Calculated properties

We ran ωB97M(2)//PBE0-D3(BJ) on the gas-phase reaction SiCl3OH → SiCl2O + HCl (remark: not checked against measurements) and found that its reaction enthalpy ΔrH at T = 298 K is 277.4 kJ mol⁻¹.
We ran r2SCAN meta-GGA on off-center O_Cu in cubic copper (space group Fm-3m, #225) and found that its relaxation volume in a 216-site supercell is 1.1 Å³, its nearest defect atom–Cu distance is 2.00 Å, its distance of the O defect atom from the centre of its site is 0.99 Å and its Bader charge on the O point-defect atom is -1.06 e.
We ran r2SCAN meta-GGA on an O atom (bonded to 1 In and 2 Ga; 1.71 Å from the defect) at an O vacancy (charge +2; the missing O was bonded to 3 In and 1 Ga; nearest metals Ga at 1.6 Å, In at 2.1 Å, In at 2.5 Å, In at 2.8 Å and In at 3.3 Å) in amorphous In-Ga-Zn oxide (In:Ga:Zn = 4:1:1) (remark: not checked against measurements; a learned potential made the glass; without the cell's charged background, about 0.2 eV higher per unit of positive charge; with the core hole its sign may differ) and found that its initial-state oxygen 1s core-electron binding energy minus its mean value in the film without defects is 0.45 eV and its O 1s binding energy shift in the initial-state approximation, relative to the same atom without the defect is 0.30 eV.
When a C atom (bonded to 2 H, N and C) of gaseous (3-dimethylaminopropyl)dimethylindium (InMe2(dmp)) (isolated molecule) is calculated with RPBE ΔSCF on r2SCAN+rVV10 geometries (remark: its lab check passed, but lacked some of these elements), the C 1s BE (vs. E_vac, one-point calibration to experiment) is 291.32 eV and the C 1s XPS peak shift in binding energy, referenced to C with 4 bonded H neighbours in CH4 vapour is 0.48 eV.
When gaseous AlClF2 (10 Pa mixed with 100 Pa of N2) is calculated with unimolecular rate theory on CCSD(T)//PBE0-D3(BJ) (remark: the same calculation in ωB97M-V missed its lab check on main-group rates), the common logarithm of the upper bound to the total one-step unimolecular thermal decomposition rate in s⁻¹ at 100 °C is -53.2, the common logarithm of the upper bound to the total one-step unimolecular thermal decomposition rate in s⁻¹ at 200 °C is -39.2, the common logarithm of the upper bound to the total one-step unimolecular thermal decomposition rate in s⁻¹ at 300 °C is -30.2 and the common logarithm of the upper bound to the total one-step unimolecular thermal decomposition rate in s⁻¹ at 400 °C is -23.9.
We ran scalar-relativistic r2SCAN on an isolated pair of neutral Zn and Mo atoms (lowest electronic state found, spin-unrestricted) and found that its ⟨S²⟩ value at R = 0.3 Å is 2.01, its ⟨S²⟩ value at R = 0.35 Å is 0.00, its ⟨S²⟩ value at R = 0.4 Å is 0.00, its ⟨S²⟩ value at R = 0.45 Å is 0.00, its ⟨S²⟩ value at R = 0.5 Å is 0.00 and its ⟨S²⟩ value at R = 0.6 Å is 2.02.
When a free-standing (111) slab, 1.81 nm thick, of cubic platinum (space group Fm-3m, #225) (8-layer slab at 300 K, current in the [1-21] direction) is calculated with RPBE on rescaled PBEsol geometries (remark: not checked against measurements), the conductance per unit width in the ballistic limit (Fermi energy shifted by -0.2 eV) is 41.0 G₀/nm, the conductance per unit width in the ballistic limit (Fermi energy shifted by -0.1 eV) is 43.2 G₀/nm, the conductance per unit width in the ballistic limit (Fermi energy shifted by +0.1 eV) is 34.6 G₀/nm and the conductance per unit width in the ballistic limit (Fermi energy shifted by +0.2 eV) is 27.7 G₀/nm.
When an O atom (bonded to 2 Ga and 1 Zn; to 2 Ga and 2 Zn without the defect; 2.90 Å from the defect) at interstitial H (charge +1; as a hydroxyl; nearest metals Ga at 2.2 Å, Ga at 2.3 Å, Ga at 2.6 Å, Ga at 2.8 Å and Ga at 3.4 Å) in gallium zinc oxide (amorphous, 2 Ga per 1 Zn) is calculated with r2SCAN meta-GGA (remark: such values missed their lab check; a learned potential made the glass), the C_Q(¹⁷O) is 5.54 MHz and the asymmetry parameter η of the electric field gradient tensor is 0.45.